Simulation summary

a 3-atom Pt cluster on bare TiN(100) (unreacted with the surface) was studied in r2SCAN+rVV10 (remark: this method missed its lab check), where its energy of the heaped or upright form less the flat-lying form equals 0.10 eV.
a 5-atom Ir cluster on bare TiC(100) (unreacted with the surface) was studied in r2SCAN+rVV10 (remark: this method missed its lab check; a larger cell may hold a lower, longer shape; rests on an intact structure that is metastable against reacting with the surface), where its energy of the heaped or upright form less the flat-lying form equals 0.33 eV.
Within r2SCAN+rVV10, a 5-atom Co cluster on Ru(0001), with a quarter layer of O in hcp hollows (2×2) (unreacted with the surface) (remark: this method missed its lab check; rests on an intact structure that is metastable against reacting with the surface; the slab's magnetism may be an artefact) is found to have an energy of the heaped or upright form less the flat-lying form of 0.29 eV.
Co_2 on clean MgO(100) (unreacted with the surface) was studied in GGA-PBEsol (remark: the same calculation in r2SCAN+rVV10 missed its lab check), where its energy of the heaped or upright form less the flat-lying form equals 0.43 eV.
Within r2SCAN+rVV10, a 1T-PtSe$_2$-monolayer-supported Ir6 cluster (unreacted with the surface) (remark: this method missed its lab check; rests on an intact structure that is metastable against reacting with the surface) is found to have an energy of the heaped or upright form less the flat-lying form of -0.56 eV.
Within GGA-PBEsol, a 4-atom Cu cluster on a free monolayer of MoS2, with one top S in 16 missing (unreacted with the surface) (remark: the same calculation in r2SCAN+rVV10 missed its lab check; the flat form isn't level) is found to have an energy of the heaped or upright form less the flat-lying form of -0.58 eV.
Within rev-vdW-DF2, a 6-atom Rh cluster on bare AlN(10-10) (unreacted with the surface) (remark: the same calculation in r2SCAN+rVV10 missed its lab check; a larger cell may hold a lower, longer shape; the flat form isn't level) is found to have an energy of the heaped or upright form less the flat-lying form of 0.34 eV.
a 4-atom Mn cluster on bare distorted cubic TaN(100) (unreacted with the surface) was studied in r2SCAN+rVV10 (remark: this method missed its lab check; rests on an intact structure that is metastable against reacting with the surface; the slab's magnetism may be an artefact; a soft, vacancy-free slab, unlike the real crystal), where its energy of the heaped or upright form less the flat-lying form equals 0.98 eV.
Within rev-vdW-DF2, a 4-atom Rh nanocluster on the CH$_3$-capped Si(111) surface, one CH$_3$ per top Si atom (unreacted with the surface) (remark: the same calculation in r2SCAN+rVV10 missed its lab check; rests on an intact structure that is metastable against reacting with the surface; the flat form may be barely stable, or a saddle; the flat form isn't level) is found to have an energy of the heaped or upright form less the flat-lying form of -2.34 eV.
Within r2SCAN+rVV10, Pt_4 on bare β-Mo$_2$N-type tetragonal W$_2$N(001) (unreacted with the surface) (remark: this method missed its lab check; rests on an intact structure that is metastable against reacting with the surface; the slab's magnetism may be an artefact; the surface is metastable, as it has a lower form) is found to have an energy of the heaped or upright form less the flat-lying form of 2.60 eV.
a 4-atom rhodium cluster supported on bare β-Si$_3$N$_4$(0001) (unreacted with the surface) was studied in GGA-PBEsol (remark: the same calculation in r2SCAN+rVV10 missed its lab check; the surface is metastable, as it has a lower form), where its energy of the heaped or upright form less the flat-lying form equals 0.80 eV.
Within rev-vdW-DF2, an adsorbed nickel cluster of 4 atoms on clean monoclinic HfO$_2$($\bar{1}$11) (unreacted with the surface) (remark: the same calculation in r2SCAN+rVV10 missed its lab check) is found to have an energy of the heaped or upright form less the flat-lying form of -0.38 eV.
Within r2SCAN+rVV10, a 1T-HfS$_2$-monolayer-supported Ag3 cluster (unreacted with the surface) (remark: this method missed its lab check) is found to have an energy of the heaped or upright form less the flat-lying form of -0.34 eV.
Within r2SCAN+rVV10, 6-atom Co cluster on the Rh(111) surface (unreacted with the surface) (remark: this method missed its lab check; the slab's magnetism may be an artefact) is found to have an energy of the heaped or upright form less the flat-lying form of 0.84 eV.
a 2-atom Al cluster on hydroxylated α-Al2O3(0001), with 15.3 bridging OH per nm² (unreacted with the surface) was studied in GGA-PBEsol (remark: the same calculation in r2SCAN+rVV10 missed its lab check), where its energy of the heaped or upright form less the flat-lying form equals 0.09 eV.
Within r2SCAN+rVV10, 4-atom Ru cluster on the Co(0001) surface (unreacted with the surface) (remark: this method missed its lab check; its magnetic state differs between methods) is found to have an energy of the heaped or upright form less the flat-lying form of 1.81 eV.
Within r2SCAN+rVV10, Ir_4 on single-layer WSe$_2$ (unreacted with the surface) (remark: this method missed its lab check) is found to have an energy of the heaped or upright form less the flat-lying form of -0.71 eV.
a 4-atom Bi cluster on Cu(111) (unreacted with the surface) was studied in r2SCAN+rVV10 (remark: this method missed its lab check; a larger cell may hold a lower, longer shape), where its energy of the heaped or upright form less the flat-lying form equals 2.29 eV.
an adsorbed cobalt cluster of 3 atoms on graphene (unreacted with the surface) was studied in r2SCAN+rVV10 (remark: this method missed its lab check), where its energy of the heaped or upright form less the flat-lying form equals -0.50 eV.
Within RPBE, Ti_5 on clean TaC(100) (unreacted with the surface) (remark: the same calculation in r2SCAN+rVV10 missed its lab check) is found to have an energy of the heaped or upright form less the flat-lying form of 0.13 eV.
Ag_2 supported on single-layer h-BN (unreacted with the surface) was studied in r2SCAN+rVV10 (remark: this method missed its lab check), where its energy of the heaped or upright form less the flat-lying form equals -0.13 eV.
the Rh_4 cluster supported on bare rutile TiO$_2$(110) (unreacted with the surface) was studied in HSE06+D3(BJ)//r2SCAN+rVV10 (remark: the same calculation in r2SCAN+rVV10 missed its lab check; depends on the slab's thickness), where its energy of the heaped or upright form less the flat-lying form equals -0.10 eV.
a 1T-SnS$_2$-monolayer-supported Cu3 cluster (unreacted with the surface) was studied in GGA-PBEsol (remark: the same calculation in r2SCAN+rVV10 missed its lab check; a much lower form may have been missed; rests on an intact structure that is metastable against reacting with the surface), where its energy of the heaped or upright form less the flat-lying form equals -0.47 eV.
Ir_3 on clean W-terminated WC(0001) (unreacted with the surface) was studied in GGA-PBEsol (remark: the same calculation in r2SCAN+rVV10 missed its lab check), where its energy of the heaped or upright form less the flat-lying form equals 3.61 eV.
Ta_5 on single-layer WS$_2$ (unreacted with the surface) was studied in rev-vdW-DF2 (remark: the same calculation in r2SCAN+rVV10 missed its lab check; the flat form isn't level), where its energy of the heaped or upright form less the flat-lying form equals -2.04 eV.
Within rev-vdW-DF2, a 3-atom Ta cluster on α-cristobalite SiO2(101) with 4.9 F per nm² (unreacted with the surface) (remark: the same calculation in r2SCAN+rVV10 missed its lab check; rests on an intact structure that is metastable against reacting with the surface; the flat form isn't level) is found to have an energy of the heaped or upright form less the flat-lying form of 0.23 eV.
a 6-atom W cluster on monolayer MoTe2 (unreacted with the surface) was studied in r2SCAN+rVV10 (remark: this method missed its lab check; rests on an intact structure that is metastable against reacting with the surface; the program warned about an electronic state), where its energy of the heaped or upright form less the flat-lying form equals -2.85 eV.
Within r2SCAN+rVV10, 4-atom Ta cluster on the Ir(111) surface (unreacted with the surface) (remark: this method missed its lab check; rests on an intact structure that is metastable against reacting with the surface) is found to have an energy of the heaped or upright form less the flat-lying form of 1.43 eV.